Task: estimate the DFT (r2SCAN) result for Cs2HPO3 (Pnma).
Answer: average QTAIM atomic volume of Cs 36.4 Å3, average QTAIM atomic volume of H 13.2 Å3, average QTAIM atomic volume of P 3.8 Å3 and average QTAIM atomic volume of O 18.8 Å3

Q: What does r2SCAN+U give for Mg$_{14}$NiCrO$_{16}$ (Pmmm)?
A: The K$_{0}$ is 168 GPa.

Task: estimate the DFT (r2SCAN) result for CaY$_{2}$Ga$_{6}$ (P6/mmm) (remark: metallic, and in good metals electrons carry most of the heat).
Answer: bulk-to-shear modulus ratio 1.30, longitudinal speed of sound 5.14 km s⁻¹, transverse speed of sound 3.17 km s⁻¹, mean acoustic wave velocity 3.50 km s⁻¹, Debye temperature 375 K and minimum lattice thermal conductivity κ$_{min}$ 0.83 W m⁻¹ K⁻¹

Task: estimate the DFT (r2SCAN) result for Nb$_{7}$Ru (I4/mmm).
Answer: formation energy from the elements -0.14 eV atom⁻¹